Calculated properties

1. monoclinic Ga₂O₃, Be–F complex (Be_Ga–F_O), charge +1, spin 1/2, on the Ga site with 4 O at a mean 1.84 Å and the O site with 3 Ga at a mean 1.91 Å, about C1 symmetry, nucleus: O with 3 Ga at 1.87 to 1.99 Å, 2.43 Å from the atom with the most spin: PBEsol on HSE06 geometries a_iso(¹⁷O) -30.5 MHz, anisotropic part b of the ¹⁷O hyperfine interaction (A∥ = a_iso + 2b) -40.0 MHz, CQ(¹⁷O) 1.03 MHz, site spin magnetisation (Voronoi-cell integration) 0.251 electrons
2. alpha-quartz GeO₂, Hf–vacancy complex (Hf_Ge–v_O), charge +1, spin 1/2, about C1 symmetry, nucleus: O with 2 Ge at 1.74 to 1.77 Å, 1.77 Å from the atom with the most spin: HSE (remark: this charge is never the stable one) a_iso(¹⁷O) -83.4 MHz, anisotropic part b of the ¹⁷O hyperfine interaction (A∥ = a_iso + 2b) -12.0 MHz, CQ(¹⁷O) -7.80 MHz, quadrupole asymmetry parameter 0.46, site spin magnetisation (Voronoi-cell integration) 0.075 electrons, PAW-sphere s spin population of the atom 0.010 electrons
3. ZrHfO₄ in Pc, Ga–Y complex (Ga_Hf–Y_Zr), polar orthorhombic phase, Hf and Zr in alternate (001) planes, charge -1, spin 1/2, about C1 symmetry, nucleus: O with 1 Ga at 2.00 Å, 1 Hf at 2.29 Å and 1 Y at 2.42 Å, with the most spin: DD-PBE0 on HSE06 geometries (remark: this charge is never the stable one) a_iso(¹⁷O) -45.9 MHz, anisotropic part b of the ¹⁷O hyperfine interaction (A∥ = a_iso + 2b) -119 MHz, CQ(¹⁷O) -12.6 MHz, site spin magnetisation (Voronoi-cell integration) 0.782 electrons
4. hexagonal La₂O₃ in P-3m1, Y–H complex (Y_La–Hᵢ), charge 0, spin 1/2, about Cs symmetry, nucleus: O with 4 La at 2.35 to 2.43 Å and 1 H at 2.48 Å, 2.48 Å from the atom with the most spin: DD-PBE0 on HSE06 geometries (remark: this charge is never the stable one) a_iso(¹⁷O) -10.6 MHz, anisotropic part b of the ¹⁷O hyperfine interaction (A∥ = a_iso + 2b) -9.27 MHz, CQ(¹⁷O) -0.37 MHz, site spin magnetisation (Voronoi-cell integration) 0.051 electrons
5. bixbyite In₂O₃ in Ia-3, N–Sn complex (N_O–Sn_In), charge +1, spin 1/2, on the In site with 6 O at a mean 2.18 Å, about C1 symmetry, nucleus: O with 1 Sn at 2.11 Å and 3 In at 2.21 to 2.29 Å, 2.82 Å from the atom with the most spin: PBEsol on HSE06 geometries a_iso(¹⁷O) -5.12 MHz, anisotropic part b of the ¹⁷O hyperfine interaction (A∥ = a_iso + 2b) -8.76 MHz, CQ(¹⁷O) 2.58 MHz, site spin magnetisation (Voronoi-cell integration) 0.051 electrons
6. monoclinic ZrO₂ in P2₁/c, Sr–vacancy complex (Sr_Zr–v_O), charge +1, spin 1/2, on the O site with 3 Zr at a mean 2.09 Å, about C1 symmetry, nucleus: O with 3 Zr at 2.04 to 2.11 Å, 2.7 Å from the atom with the most spin: r2SCAN on HSE06 geometries (remark: this charge is never the stable one; in a test radical the isotropic part was over 25% off the all-electron value) a_iso(¹⁷O) -5.06 MHz, anisotropic part b of the ¹⁷O hyperfine interaction (A∥ = a_iso + 2b) -4.65 MHz
7. monoclinic HfO₂ in P2₁/c, S–Si complex (S_O–Si_Hf), charge -1, spin 1/2, on the O site with 4 Hf at a mean 2.20 Å, about C1 symmetry, nucleus: O with 1 Si at 1.70 Å and 2 Hf at 2.12 to 2.13 Å, 1.7 Å from the atom with the most spin: DD-PBE0 on HSE06 geometries (remark: this charge is never the stable one) a_iso(¹⁷O) -56.9 MHz, anisotropic part b of the ¹⁷O hyperfine interaction (A∥ = a_iso + 2b) -7.02 MHz, CQ(¹⁷O) 2.46 MHz, site spin magnetisation (Voronoi-cell integration) 0.050 electrons
8. θ-Al2O3 in C2/m, Mg on Al's site next to Si on Al's site, charge -1, spin 1/2, on the Al site with 4 O at a mean 1.77 Å and the Al site with 6 O at a mean 1.93 Å, about C1 symmetry, nucleus: O with 1 Si at 1.71 Å and 2 Al at 1.87 to 1.90 Å, 1.71 Å from the atom with the most spin: r2SCAN on HSE06 geometries (remark: this charge is never the stable one; in a test radical the isotropic part was over 25% off the all-electron value) a_iso(¹⁷O) -122 MHz, anisotropic part b of the ¹⁷O hyperfine interaction (A∥ = a_iso + 2b) -9.73 MHz
9. rock-salt MgO, B–Ti complex (B_Mg–Ti_Mg), charge +2, spin 1/2, about C1 symmetry, nucleus: O with 5 Mg at 2.09 to 2.14 Å and 1 Ti at 2.15 Å, 2.15 Å from the atom with the most spin: r2SCAN on HSE06 geometries (remark: in a test radical the isotropic part was over 25% off the all-electron value) a_iso(¹⁷O) -1.48 MHz, anisotropic part b of the ¹⁷O hyperfine interaction (A∥ = a_iso + 2b) -2.47 MHz
10. α-quartz SiO2 in P3221, Hf on Si's site next to interstitial Cu, charge 0, spin 1/2, about C1 symmetry, nucleus: O with 1 Si at 1.59 Å and 1 Hf at 1.98 Å, 2.64 Å from the atom with the most spin: r2SCAN on HSE06 geometries (remark: this charge is never the stable one; in a test radical the isotropic part was over 25% off the all-electron value) a_iso(¹⁷O) -44.7 MHz, anisotropic part b of the ¹⁷O hyperfine interaction (A∥ = a_iso + 2b) -14.2 MHz
11. rutile (TiO₂), vanadium incorporated on the Ti sublattice, charge 0, spin 1/2, about C2v symmetry, nucleus: O with 2 Ti at 1.89 Å and 1 V at 2.16 Å, 2.16 Å from the atom with the most spin: r2SCAN on HSE06 geometries (remark: its structure isn't quite that of the measured centre; in a test radical the isotropic part was over 25% off the all-electron value) a_iso(¹⁷O) 0.75 MHz, anisotropic part b of the ¹⁷O hyperfine interaction (A∥ = a_iso + 2b) -0.24 MHz
12. rutile SnO2 in P42/mnm, Al on Sn's site next to Ta on Sn's site, charge +1, spin 1/2, about Cs symmetry, nucleus: O with 1 Al at 2.03 Å and 2 Sn at 2.21 to 2.25 Å, with the most spin: DD-PBE0 on HSE06 geometries a_iso(¹⁷O) -52.9 MHz, anisotropic part b of the ¹⁷O hyperfine interaction (A∥ = a_iso + 2b) -128 MHz, CQ(¹⁷O) -12.9 MHz, site spin magnetisation (Voronoi-cell integration) 0.872 electrons
13. hafnon (HfSiO₄), Y–Y complex (Y_Hf–Y_Hf), charge 0, spin 1, about C2h symmetry, nucleus: O with 1 Si at 1.61 Å, 1 Y at 2.20 Å and 1 Hf at 2.23 Å, 2.91 Å from the atom with the most spin, mean of 4 alike: r2SCAN on HSE06 geometries (remark: in a test radical the isotropic part was over 25% off the all-electron value) a_iso(¹⁷O) -3.48 MHz, anisotropic part b of the ¹⁷O hyperfine interaction (A∥ = a_iso + 2b) -3.73 MHz
14. zircon (ZrSiO₄), F–H complex (F_O–Hᵢ), charge +1, spin 1/2, about C1 symmetry, nucleus: O with 1 Si at 1.61 Å and 2 Zr at 2.12 to 2.20 Å, 2.12 Å from the atom with the most spin: PBEsol on HSE06 geometries (remark: this charge is never the stable one) a_iso(¹⁷O) 5.99 MHz, anisotropic part b of the ¹⁷O hyperfine interaction (A∥ = a_iso + 2b) -2.04 MHz, CQ(¹⁷O) 2.55 MHz, site spin magnetisation (Voronoi-cell integration) 0.036 electrons
15. sinoite (Si₂N₂O), Sc incorporated on the Si sublattice (Sc_Si), charge +1, spin 1, about C1 symmetry, nucleus: O with 2 Si at 1.61 to 1.64 Å, 2.64 Å from the atom with the most spin: DD-PBE0 on HSE06 geometries a_iso(¹⁷O) -6.58 MHz, anisotropic part b of the ¹⁷O hyperfine interaction (A∥ = a_iso + 2b) -2.25 MHz, CQ(¹⁷O) -5.29 MHz, site spin magnetisation (Voronoi-cell integration) 0.023 electrons